DFT results

Task: estimate the rev-vdW-DF2 result for an iron dopant on a molybdenum site (FeMo) (next to 6 Te) in Mo₂SSeTe₂ (P3m1) (1 in 8).
Answer: calculated gap between filled and empty levels 0.000 eV

Q: What does PBE+D2 give for a neutral phosphorus-on-boron antisite (PB) (4-fold site) in B₂NP (P3m1) (36-atom cell)?
A: The calculated gap between filled and empty levels is 0.000 eV.

Q: What does LDA give for a neutral copper interstitial (Cuᵢ) in GeSi (I-4m2) (30-atom cell)?
A: The calculated gap between filled and empty levels is 0.000 eV.

Q: What does r2SCAN+D4 give for a silicon dopant on an indium site (SiIn) (site 1 of 2) in AlGaIn₂Sb₄ (R3m) (1 in 8)?
A: The calculated gap between filled and empty levels is 0.000 eV.

Q: What does r²SCAN give for a neutral vacant nitrogen site (VN) (next to 2 In and 2 Sc) in AlInN₄Sc₂ (P-4m2) (32-atom cell)?
A: The calculated gap between filled and empty levels is 0.000 eV.

Task: estimate the PBE result for the neutral selenium self-interstitial (Seᵢ) in CuAu-ordered CuInSe₂ (32-atom cell).
Answer: calculated gap between filled and empty levels 0.029 eV

Task: estimate the r²SCAN result for a neutral vacant germanium site (VGe) in GeSi₃ (P3m1) (under -1.5% of biaxial strain in the (0001) plane, 36-atom cell).
Answer: calculated gap between filled and empty levels 0.000 eV

Q: What does HSE06 give for a neutral vacant chlorine site (VCl) in AgCl₆CrCs₂ (P-3m1) (30-atom cell)?
A: The calculated gap between filled and empty levels is 2.391 eV, the net spin moment of the cell is 10 μB and the largest spin moment on one atom is 3.683 μB.

Q: What does HSE06 give for a 2D sheet of IrO₂?
A: The calculated gap between filled and empty levels is 0.000 eV.

Q: What does LDA give for Sb substituting for Se (site 1 of 3) in Ga4Se3S (P3m1) (under +2% of biaxial strain in the (0001) plane, 1 in 12)?
A: The calculated gap between filled and empty levels is 0.000 eV.

Task: estimate the HSE06 result for an arsenic dopant on a selenium site (AsSe) (next to 3 Cd and 1 Mg) in Cd₂MgSe₄Zn (R3m) (6.25% As).
Answer: calculated gap between filled and empty levels 0.000 eV

Task: estimate the LDA result for nevskite (BiSe) (P-3m1).
Answer: calculated gap between filled and empty levels 0.000 eV

Q: What does PBE+D3(BJ) give for an antimony dopant on a tin site (SbSn) (site 3 of 4) in SSe₃Sn₂ (P2/m) (12.5% Sb)?
A: The calculated gap between filled and empty levels is 0.000 eV.

Task: estimate the PBE+D3(BJ) result for a neutral vacant bismuth site (VBi) (site 3 of 3) in Bi₃SbTe₆ (P1) (30-atom cell).
Answer: calculated gap between filled and empty levels 0.000 eV

Task: estimate the AM05 result for S substituting for N (next to 3 Ga and 3 Sc) in Sc3GaN4 (R-3m) (25% S).
Answer: calculated gap between filled and empty levels 0.000 eV

Task: estimate the rev-vdW-DF2 result for C (C2/m).
Answer: calculated gap between filled and empty levels 0.000 eV

Q: What does PBEsol give for Sn substituting for Sb (site 1 of 2) in Ga3As2Sb (P3m1) (1 in 6) (remark: doubtful)?
A: The calculated gap between filled and empty levels is 0.000 eV.

Q: What does PBEsol give for a tellurium dopant on an arsenic site (TeAs) (site 1 of 5) in As₅Ga₃In₃Sb (P3m1) (1 in 20)?
A: The calculated gap between filled and empty levels is 0.000 eV.

Task: estimate the HSE06 result for a neutral vacant germanium site (VGe) (site 1 of 3) in Ge₃Si₅ (P3m1) (32-atom cell) (remark: doubtful: the moment doesn't fit the electron count, so bands are partly filled on this k-mesh).
Answer: calculated gap between filled and empty levels 0.000 eV, net spin moment of the cell 0.547 μB and largest spin moment on one atom 0.136 μB

Q: What does PBE give for a germanium dopant on an aluminum site (GeAl) (site 1 of 4) in Al₂AsIn₂Sb₃ (Pm) (1 in 8)?
A: The calculated gap between filled and empty levels is 0.000 eV.

Task: estimate the PBEsol result for a bismuth dopant on a germanium site (BiGe) (next to 4 Si) in Ge₂SiSn (P3m1) (1 in 16).
Answer: calculated gap between filled and empty levels 0.000 eV

Task: estimate the PBE+D3(BJ) result for a cadmium dopant on an indium site (CdIn) (next to 3 As and 1 Sb) in AlAsIn₂Sb₂ (P3m1) (25% Cd).
Answer: calculated gap between filled and empty levels 0.000 eV

Q: What does LDA give for P substituting for Se (site 1 of 2) in W3MoS4Se4 (P-6m2) (25% P)?
A: The calculated gap between filled and empty levels is 0.000 eV.

Task: estimate the r2SCAN+D3(BJ) result for I substituting for S (site 1 of 3) in Sn2S3Se (P3m1) (16.7% I).
Answer: calculated gap between filled and empty levels 0.000 eV